First-principles data

CsTl2SbCl6 in R3 / r2SCAN+rVV10 shifted to the HSE06 gap / static refractive index n(0) 1.93 / high-frequency dielectric constant ε∞ 3.73 / n(589 nm) 2.00 / birefringence in the long-wavelength limit 0.054 / birefringence Δn at 589 nm 0.063 / Abbe value 19
Ra2InO3F in P4/nmm / r2SCAN shifted to the HSE06 gap / static refractive index n(0) 1.90 / high-frequency dielectric constant ε∞ 3.61 / n(589 nm) 1.94 / birefringence in the long-wavelength limit 0.011 / birefringence Δn at 589 nm 0.015 / Abbe value 31
SrLaMnWO6 in I-4 / r2SCAN+U shifted to the HSE06 gap / static refractive index n(0) 2.23 / high-frequency dielectric constant ε∞ 4.98 / n(589 nm) 2.38 / birefringence in the long-wavelength limit 0.120 / birefringence Δn at 589 nm 0.127 / lowest photon energy with direct absorption coefficient α_dir ≥ 1 μm⁻¹ 2.07 eV
C4H5IN4O2 in P-1 / r2SCAN+rVV10 shifted to the HSE06 gap / static refractive index n(0) 1.84 / high-frequency dielectric constant ε∞ 3.38 / n(589 nm) 1.90 / birefringence in the long-wavelength limit 0.470 / birefringence Δn at 589 nm 0.537 / Abbe value 16
LiCr2AsO6 in R3 / r2SCAN+U shifted to the HSE06 gap / static refractive index n(0) 2.05 / high-frequency dielectric constant ε∞ 4.21 / n(589 nm) 2.10 / birefringence in the long-wavelength limit 0.005 / birefringence Δn at 589 nm 0.009 / Abbe value 31
CaTiN2 in Pmmn / r2SCAN shifted to the HSE06 gap / static refractive index n(0) 2.63 / high-frequency dielectric constant ε∞ 6.90 / n(589 nm) 2.91 / birefringence in the long-wavelength limit 0.116 / birefringence Δn at 589 nm 0.131 / lowest photon energy with direct absorption coefficient α_dir ≥ 1 μm⁻¹ 1.88 eV
Cs2LiCeI6 in Fm-3m / r2SCAN+U shifted to the HSE06 gap / static refractive index n(0) 1.80 / high-frequency dielectric constant ε∞ 3.23 / n(589 nm) 1.84 / Abbe value 31 / lowest photon energy with direct absorption coefficient α_dir ≥ 1 μm⁻¹ 4.55 eV / calculated absorption edge offset above Eg 0.51 eV
HoAgS2 in P41212 / r2SCAN shifted to the HSE06 gap / static refractive index n(0) 2.52 / high-frequency dielectric constant ε∞ 6.33 / n(589 nm) 2.68 / birefringence in the long-wavelength limit 0.053 / birefringence Δn at 589 nm 0.067 / lowest photon energy with direct absorption coefficient α_dir ≥ 1 μm⁻¹ 2.93 eV